First-principles data

When SnIrRhHf (space group F4̄3m) is calculated with r²SCAN, the permittivity at 633 nm (ε1) is 12 and the permittivity at 633 nm (ε2) is 11.
When Cu₂Pt₃Pd₂ (space group C2/m) is calculated with r²SCAN, the permittivity at 633 nm (ε1) is -17 and the permittivity at 633 nm (ε2) is 20.
We ran r2SCAN+rVV10 on BaCuSnAs2 (space group C2/m) and found that its permittivity at 633 nm (ε1) is 12 and its permittivity at 633 nm (ε2) is 13.
We ran r²SCAN on Ru₃CoMn₄ (space group P4/mmm) and found that its permittivity at 633 nm (ε1) is 3.6 and its permittivity at 633 nm (ε2) is 25.
We ran r²SCAN on AlMoSb (space group I4mm) and found that its permittivity at 633 nm (ε1) is 35 and its permittivity at 633 nm (ε2) is 15.
When PdSc₆P₂S₃ (space group C2/m) is calculated with r²SCAN, the permittivity at 633 nm (ε1) is 1.1 and the permittivity at 633 nm (ε2) is 6.8.
When CaFeRuB2 (space group I-4m2) is calculated with r²SCAN, the permittivity at 633 nm (ε1) is 2.2 and the permittivity at 633 nm (ε2) is 11.
When GaSr₂Si₂ (space group C2/m) is calculated with r²SCAN, the permittivity at 633 nm (ε1) is 8.3 and the permittivity at 633 nm (ε2) is 11.
We ran r²SCAN on Pt₂Mg (space group Pnma) and found that its permittivity at 633 nm (ε1) is -12 and its permittivity at 633 nm (ε2) is 25.
When CaCu5Si2 (space group Immm) is calculated with r²SCAN, the permittivity at 633 nm (ε1) is -10 and the permittivity at 633 nm (ε2) is 12.
We ran r²SCAN on Ag₃Pt₅ (space group Amm2) and found that its permittivity at 633 nm (ε1) is -13 and its permittivity at 633 nm (ε2) is 19.
When Pd5CuIn2 (space group Pbam) is calculated with r²SCAN, the permittivity at 633 nm (ε1) is -13 and the permittivity at 633 nm (ε2) is 23.
We ran r²SCAN on PtNiGe₂ (space group Pmc2₁) and found that its permittivity at 633 nm (ε1) is 2.6 and its permittivity at 633 nm (ε2) is 25.
We ran r²SCAN on Sn₃AuPt₄Sr₂ (space group P4̄m2) and found that its permittivity at 633 nm (ε1) is -5.6 and its permittivity at 633 nm (ε2) is 11.
We ran r²SCAN on Mg2Ag8Ga (space group C2/m) and found that its permittivity at 633 nm (ε1) is -17 and its permittivity at 633 nm (ε2) is 6.9.
When Ga₂PdLa₂ (space group C2/m) is calculated with r²SCAN, the permittivity at 633 nm (ε1) is -2.6 and the permittivity at 633 nm (ε2) is 13.
When ZnPtIrCa₂ (space group Imm2) is calculated with r²SCAN, the permittivity at 633 nm (ε1) is -0.11 and the permittivity at 633 nm (ε2) is 14.
We ran r²SCAN on LaYMo2C3 (space group Cm) and found that its permittivity at 633 nm (ε1) is 6.1 and its permittivity at 633 nm (ε2) is 13.
When Pt₄Ni₄Fe (space group I4/mmm) is calculated with r²SCAN, the permittivity at 633 nm (ε1) is -16 and the permittivity at 633 nm (ε2) is 28.
We ran r²SCAN on CuRhSrSb₂ (space group P4/nmm) and found that its permittivity at 633 nm (ε1) is -3.0 and its permittivity at 633 nm (ε2) is 10.
We ran r²SCAN on Zn₂Cu₂BaAs₃ (space group Cmcm) and found that its permittivity at 633 nm (ε1) is 13 and its permittivity at 633 nm (ε2) is 5.1.
We ran r²SCAN on ScAl8 (space group I4/mmm) and found that its permittivity at 633 nm (ε1) is -32 and its permittivity at 633 nm (ε2) is 36.
We ran r²SCAN on Ir₂La₂Ge₂C (space group C2/m) and found that its permittivity at 633 nm (ε1) is 6.4 and its permittivity at 633 nm (ε2) is 17.
When SnBi (space group P4/nmm) is calculated with r2SCAN+rVV10, the permittivity at 633 nm (ε1) is -9.3 and the permittivity at 633 nm (ε2) is 31.
When ZnHo (space group Pm3̄m) is calculated with r²SCAN, the permittivity at 633 nm (ε1) is 3.2 and the permittivity at 633 nm (ε2) is 19.
When Sc₃AsN (space group Cmcm) is calculated with r²SCAN, the permittivity at 633 nm (ε1) is 3.5 and the permittivity at 633 nm (ε2) is 9.5.
When Bi₂AuCa₄ (space group R3̄m) is calculated with r2SCAN+rVV10, the permittivity at 633 nm (ε1) is 9.7 and the permittivity at 633 nm (ε2) is 7.8.
We ran r²SCAN on AgBa₂Ge (space group P2₁/m) and found that its permittivity at 633 nm (ε1) is 2.7 and its permittivity at 633 nm (ε2) is 11.
We ran r2SCAN+rVV10 on Ba2LaAl2Sb4 (space group C2/m) and found that its permittivity at 633 nm (ε1) is 13 and its permittivity at 633 nm (ε2) is 9.1.
We ran r²SCAN on LaPdPt4 (space group P-6m2) and found that its permittivity at 633 nm (ε1) is -7.6 and its permittivity at 633 nm (ε2) is 26.
When GaNi₂Y₄Ge₄ (space group C2/m) is calculated with r²SCAN, the permittivity at 633 nm (ε1) is 4.1 and the permittivity at 633 nm (ε2) is 20.
We ran r²SCAN on PtRhMoNb (space group Pmmm) and found that its permittivity at 633 nm (ε1) is 4.0 and its permittivity at 633 nm (ε2) is 40.